DFT results

At the r²SCAN level, RuNbSi (P4/nmm) shows a bulk resistivity × MFP, c direction of 16.70 10⁻¹⁶ Ω m².
According to GGA-PBEsol, InSn₂Au (I4̄m2) (on the lattice of AuAg2In) has a bulk resistivity × MFP, c direction of 6.797 10⁻¹⁶ Ω m².
According to r²SCAN, yttrium(II) oxide (P6₃/mmc) has a bulk resistivity × MFP, c direction of 6.949 10⁻¹⁶ Ω m².
At the GGA-PBEsol level, Mg4RhNi (P4/mmm) shows a bulk resistivity × MFP, c direction of 12.38 10⁻¹⁶ Ω m², a ν (Hill average) of 0.230, a speed of sound (longitudinal, polycrystalline) of 5.344 km s⁻¹, a transverse wave speed cT in a polycrystalline solid of 3.165 km s⁻¹ and an elastic-constant Debye temperature TD of 409.0 K.
According to r²SCAN, PtLaGe (P6₃/mmc) has a bulk resistivity × MFP, c direction of 13.97 10⁻¹⁶ Ω m².
According to r²SCAN, AlB2-type magnesium diboride (P6/mmm) has a bulk resistivity × MFP, c direction of 11.02 10⁻¹⁶ Ω m².
At the r²SCAN level, CoMo₄P (I422) shows a bulk resistivity × MFP, c direction of 15.65 10⁻¹⁶ Ω m².
According to r2SCAN+D3(BJ)-ATM, AlGaNAs (P3m1) has a bulk resistivity × MFP, c direction of 102.9 10⁻¹⁶ Ω m².